Computed values

the reaction SiHN(C(CH3)(NCH(CH3)2))(CH(CH3)2)* → SiN(C(CH3)(NCH(CH3)2))(CH(CH3)2)* + H* on Si-terminated CoSi2(111) | optB88-vdW//rev-vdW-DF2 (remark: the same calculation in rev-vdW-DF2 missed its lab check) | activation energy from the adsorbed reactant 0.99 eV
loss of one F atom from adsorbed Zn(C2H5)F to the W(110) surface, leaving Zn(C2H5)* and F* | RPBE//rev-vdW-DF2 (remark: an adsorbate has partly split; no saddle, as the path falls straight to the products) | energy of the highest point on the proposed path relative to the adsorbed reactant 0.01 eV
dissociative electron capture by gaseous MoHCl3 to give MoHCl2⁻ and atomic chlorine | r²SCAN-D4//ωB97X-D3(BJ) (remark: not checked against measurements) | 0 K thermochemical threshold energy 1.73 eV
monoclinic hafnium oxide, arsenic replacing oxygen, on the 4e site with 3 Hf + 1 O neighbours at a mean 2.19 Å | HSE06 (remark: the host's gap may be too narrow; not checked against measurements) | trap level Et − Ev (+/-) 3.53 eV | trap depth Ec − Et (+/-) 2.15 eV
amorphous Si3N4 surface with 4.3 NH2 nm⁻² and 4.3 NH nm⁻², tricarbonyl(trimethylenemethane)ruthenium adsorbed on a full inhibitor layer of methanesulfonic acid (bound by MeSO3H + NH2* → CH3SO3* + NH3; 3.4 per nm²), 1.16 nm² cell, gas at 10 Pa | transition-state theory on rev-vdW-DF2//r²SCAN+rVV10 (remark: not checked against measurements; one patch of a glass that a learned potential made; the slab has a lower form; with estimated vibrations) | log10 of the equilibrium fractional coverage by the intact molecule at 250 °C, ignoring reactions -9.2
amorphous form of InGaZnO4, O atom (neighbours Ga at 1.93 Å (which has 4 O), Ga at 1.99 Å (5 O), Zn at 2.11 Å (5 O), In at 2.17 Å (3 O); 3.02 Å from the defect) at an O vacancy holding one H (charge 0; as H on metal; the missing O was bonded to 1 In and 3 Zn; nearest metals In at 1.6 Å, Zn at 2.2 Å, Zn at 2.3 Å, Zn at 3.0 Å and In at 3.2 Å) | LAK on r²SCAN geometries (remark: not checked against measurements; a learned potential made the glass; it may ionize in a larger cell; this form is never the stable one in HSE06) | isotropic component of the ¹⁷O hyperfine tensor -43.6 MHz | principal ¹⁷O hyperfine coupling constant of smallest magnitude -35.7 MHz | intermediate-magnitude principal component of the oxygen-17 hyperfine interaction -35.9 MHz | ¹⁷O HFC tensor principal value of greatest magnitude -59.1 MHz
4H-SiC(000-1) with single-bilayer steps and hydrogen passivation everywhere but the reaction site, reaction PH3(g) → PH2* + H* (dissociative adsorption) at two neighbouring atoms of a step's edge (bare Si and bare Si), 2.62 nm² cell | transition-state theory on r²SCAN+rVV10 (remark: this method missed its lab check on barriers; a barrierless path may exist; a spin crossing wasn't calculated) | log10 of the rate constant in s⁻¹ from the adsorbed state at 1100 °C 12.4 | log10 of the rate constant in s⁻¹ from the adsorbed state at 1350 °C 12.5 | log10 of the rate constant in s⁻¹ from the adsorbed state at 1600 °C 12.6
Ru(0001), with a quarter layer of O in hcp hollows (2×2), C atom (bonded to 3 H and N; one of 3 alike) of intact adsorbed AlH3(NMe3), coverage 0.99 per nm² | r²SCAN on r²SCAN+rVV10 geometries (remark: at best metastable, as a reacted form is lower) | ground-state Bader charge of C 0.30 e | peak-to-peak variation of the initial-state carbon 1s shift among like atoms 0.25 eV
antipolar orthorhombic (Pbca) Hf0.5Zr0.5O2, clamped to the polar phase's (111) plane at +2% biaxial strain, in its own lowest orientation, one quasi-random Hf16Zr16O64 cell | r²SCAN+rVV10 (remark: not checked against measurements) | energy relative to the polar orthorhombic Pca2_1 film -6.0 meV per formula unit
wurtzite GaN with 16.7% Ca and 16.7% Ti on the cation sublattice, (0001) film at 0% biaxial strain, one quasi-random Ga32Ca8Ti8N48 cell | r²SCAN+rVV10 (remark: not checked against measurements) | vL along c at constant D 7.08 km s⁻¹
diamond (carbon), oxygen diffusing interstitially, path: the lowest for long-range travel, charge 0 | r2SCAN (remark: this method missed its lab check) | minimum eigenvalue of ΔPij = Pij(saddle) − ⟨Pij(ground state)⟩, averaged over orientations, P being the elastic dipole tensor (positive for expansion) -18.1 eV | middle eigenvalue of ΔP = P_saddle − ⟨P_ground state⟩, with ⟨ ⟩ the average over orientations (positive for lattice expansion) -14.3 eV | largest principal value of the saddle-point elastic dipole tensor relative to the orientationally averaged ground-state dipole tensor (positive for lattice expansion) 32.3 eV
polar orthorhombic (Pca21) HfO2 with Si on 12.5% of the cation sites, with the dopants filling adjacent cation planes in turn, normal to the polar phase's a axis, stress-free, Hf28Si4O64 cell | r²SCAN+rVV10 | ρ 9.853 g/cc | effective polar phonon frequency 308 cm-1
polar o-phase (Pca21) HfO2 (001) film with 6 layers of metal ions and vacuum on both sides, polar axis c, 1×2 cell, with 2 × (OH⁻ added on the positive face and H⁺ added on the negative face), doped with 2 Nd for Hf and 1 O vacancy per 52 Å² cell, dopants in the middle layers | r²SCAN+rVV10 (remark: not checked against measurements; the doped film is only metastable; sensitive to the arrangement of H; its sign can depend on which middle layer the dopants took) | vacuum-level step change ΔΔE_vac (doped minus undoped, positive minus negative side of the polarisation) -1.49 eV
ScRuP (P-62m), r2SCAN structure | PBEsol | Sharvin conductance per unit area through the (0001) plane 0.832 ×10¹⁵ S/m² | Sharvin conductance per unit area through the (10-10) plane 0.148 ×10¹⁵ S/m² | Sharvin conductance per unit area through the (11-20) plane 0.148 ×10¹⁵ S/m² | Sharvin conductance per unit area through the (10-11) plane 0.707 ×10¹⁵ S/m²
the gas-phase dissociation HfOI2 → HfI2 + O | r²SCAN-D4//ωB97X-D3(BJ) (remark: not checked against measurements) | bond dissociation energy at 0 K 7.65 eV
TiSi (Pnma), interstitial O | r2SCAN | point-defect relaxation volume from a 192-site supercell calculation 10.5 Å^3 | shortest defect–Si distance 1.69 Å | net atomic charge of the O defect atom from Bader analysis -1.58 e
m-zirconia, zirconium–oxygen divacancy, charge -1, spin 1/2, on the O site with 3 Zr at a mean 2.09 Å, about C1 symmetry, nucleus: Zr with 7 O at 2.06 to 2.26 Å, 2.22 Å from the atom with the most spin | r²SCAN on HSE06 geometries (remark: this charge is never the stable one) | quadrupole interaction constant eQV_zz/h for zirconium-91 -26.3 MHz | atomic spin population (Voronoi partitioning) -0.014 electrons
wurtzite gallium nitride, defect pair of the hydrogen interstitial and a vacancy on the gallium sublattice, charge -1, spin 1/2, about C1 symmetry, nucleus: Ga with 4 N at 1.92 to 1.95 Å, 1.94 Å from the atom with the most spin | HSE06 | atomic spin population (Voronoi partitioning) -0.002 electrons | atomic s spin population ρs (PAW sphere) -0.005 electrons | local p-channel spin population (PAW-sphere projection) -0.011 electrons | d-orbital spin population in the atom's PAW sphere 0.010 electrons
AlBr2Cl(ads) on Al3Ti(110) with Al termination | rev-vdW-DF2 (remark: this method missed its lab check) | ΔE_ads (negative for stable adsorption) -2.16 eV | formation energy relative to Al(s), HBr(g), HCl(g) and H2(g) -5.15 eV
amorphous In-Ga-Zn oxide (In:Ga:Zn = 2:3:1), O atom (neighbours Ga at 1.84 Å (which has 3 O), Ga at 1.87 Å (5 O), In at 2.10 Å (6 O); 3.12 Å from the defect) at an O vacancy (charge +1; the missing O was bonded to 1 In and 2 Ga; nearest metals Ga at 1.8 Å, Ga at 2.0 Å, In at 2.3 Å, Ga at 3.4 Å and Zn at 3.6 Å) | r2SCAN (remark: a learned potential made the glass; this form is never the stable one in HSE06) | s contribution to the local spin moment in the PAW sphere 0.005 electrons | l = 1 projected spin population in the atom's PAW augmentation sphere 0.039 electrons
amorphous SiO2 with 4.1 OH/nm², reaction O-H* + MoF6 → O-MoF5* + HF at a full inhibitor layer of butylphosphonic acid (bound by BuPO3H2 + OH* → PC4H10O3* + H2O; 3.4 per nm²), 1.45 nm² cell, gas at 10 Pa | transition-state theory on optB88-vdW//r²SCAN+rVV10 (remark: not checked against measurements; one patch of a glass that a learned potential made; the slab has a lower form; with estimated vibrations) | log10 of the site-normalised net rate (s⁻¹) at 250 °C, parallel reactions not considered -18.1 | log10 of the site-normalised net rate (s⁻¹) at 400 °C, parallel reactions not considered -13.8 | log10 of the site-normalised net rate (s⁻¹) at 550 °C, parallel reactions not considered -11.1
C_Si at the Σ3 (111)[1-10] STGB in fluorite-structured NiSi2, most stable site, one solute atom per 0.88 nm² | r2SCAN | shortest C-Si distance from the solute 1.94 Å | shortest C-Ni distance from the solute 2.18 Å | Bader charge on the C solute atom -1.30 e | Voronoi volume of the C solute 13.6 Å^3
gas-phase ion-pair process e⁻ + SiF3(NH2) → SiF3⁺ + NH2⁻ + e⁻ | r²SCAN-D4//ωB97X-D3(BJ) (remark: not checked against measurements) | 0 K thermochemical threshold energy 13.51 eV
clean amorphous Al2O3 surface, ligand transfer O* + NbF5 → O-NbF4* + F*, which hands F to a top Al atom (originally bonded to 3 O), 1.11 nm² cell | r²SCAN+rVV10 (remark: a ligand has nearly transferred in the adsorbed state; one patch of a glass that a learned potential made; other bonds change too) | zero-point vibrational energy correction to the barrier from the adsorbed state -0.03 eV | ΔZPE of adsorption before reaction 0.07 eV
amorphous In-Ga-Zn oxide (In:Ga:Zn = 3:2:1), O atom (bonded to 1 In and 2 Ga; 2.74 Å from the defect) at interstitial H (charge +1; as a hydroxyl; nearest metals Ga at 2.4 Å, In at 2.6 Å, Zn at 2.6 Å, Ga at 2.8 Å and In at 3.1 Å) | HSE06 on r²SCAN geometries (remark: such values missed their lab check; a learned potential made the glass) | ¹⁷O C_Q -4.86 MHz
Co(PF3)2 adsorbed on Co(0001) | rev-vdW-DF2 (remark: a bond is so stretched that an adsorbate may be little more than its pieces; a ligand is bound by another atom than usual) | shortest Co(adsorbate)–Co(surface) bond length 2.22 Å | shortest P-Co distance (adsorbate P, surface Co) 2.05 Å | longest intra-adsorbate F-P bond length 1.65 Å
gaseous GaMe2(OCH2CF3), name: dimethyl(2,2,2-trifluoroethoxo)gallium | ωB97M-V without VV10//ωB97X-D3(BJ) (remark: not checked against measurements) | isotropic static electronic polarizability 12.5 Å^3
the reaction CH3CH* → CH2CH* + H* on Rh(111) | RPBE//rev-vdW-DF2 | activation energy from the adsorbed reactant 0.67 eV
bare Ir(111), O atom (in CO; bonded to C) of the adsorbed product of the step CoCp(CO)2 → Co(C5H5)(CO)* + CO*, coverage 0.98 per nm² | r²SCAN ΔSCF on r²SCAN+rVV10 geometries (remark: its lab check passed, but had no case like this; the product may have lower forms) | Fermi-referenced O 1s XPS binding energy calibrated to a single measured peak 530.14 eV
amorphous In-Ga-Zn oxide (In:Ga:Zn = 1:2:1), O atom (neighbours Ga at 1.83 Å (which has 4 O), Ga at 1.85 Å (4 O), Zn at 1.99 Å (4 O); 3.11 Å from the defect) at an O vacancy (charge +2; the missing O was bonded to 3 Ga; nearest metals Ga at 2.5 Å, Ga at 2.6 Å, Ga at 2.8 Å, Zn at 3.5 Å and Ga at 3.6 Å) | r²SCAN with half a core hole (remark: such values missed their lab check; a learned potential made the glass; includes a lasting rearrangement of the glass) | shift in the O K-edge absorption threshold with respect to the same atom without the defect -0.43 eV | shift of the intensity-weighted mean energy of the O K-edge absorption vs. the same atom with the defect absent -0.29 eV
Hf0.5Zr0.5O2 (Pca2₁) doped with Ti at 6.25% of the cation sublattice, (001) film at 0% biaxial strain, one quasi-random Hf15Zr15Ti2O64 cell, uniform polarization reversal with the polar and spacer layers swapping roles | r²SCAN+rVV10 (remark: this method missed its lab check; real films switch at far lower fields) | intrinsic coercive field from the maximum slope of the switching path, forward 13.5 MV/cm | intrinsic coercive field from the maximum slope of the switching path, backward 13.1 MV/cm
B1 magnesium oxide, gold interstitial | r2SCAN | Bader charge of the Au atom in charge state +3 0.83 e | Bader charge of the Au atom in charge state +2 0.37 e | Bader charge of the Au atom in charge state +1 0.03 e | Bader charge of the Au atom in charge state 0 -0.52 e | Bader charge of the Au atom in charge state -1 -1.08 e